Formula & Space group & Case & Theory & Remark & Result & measured \\
\hline
Au₂AgZn & C2/m & - & GGA-PBEsol & - & lowest ω_opt(Γ) (< 0 if imaginary) 68.89 cm-1 & - \\
WO₃ & Pbcm & uniaxial [100] strain of -0.75% & HISS+SOC & - & theoretical band gap E_g 3.27 eV & unstrained WO3 (P21/c): band gap 2.7 eV (indirect) \\
MoVB₄ & P6/mmm & - & AM05 & - & theoretical band gap E_g 0.00 eV & - \\
Ag2InGaSeTe3 & P1 & - & HSE & - & E_f -0.44 eV/atom & - \\
Hf₅AlN₄ & I4/m & at 6 GPa & HSE & - & theoretical band gap E_g 0.00 eV & - \\
Ba3V2O8 & R-3m & at 12 GPa & GGA-PBEsol & - & low-frequency dielectric constant 16.4 & Ba3V2O8 (R-3m) at ambient pressure: static permittivity 11 (ceramic, at microwave frequency) \\
Zr₄Ag₃AuZn₄ & Imm2 & - & r²SCAN & - & mean bond length at the Au site for 11-fold coordination 2.896 angstrom & - \\
Ag₃ZnAl₆ & P3̄m1 & - & TM & doubtful & density of states N(E) averaged over approximately E_F ± 0.2 eV 0.306 states/eV per atom & - \\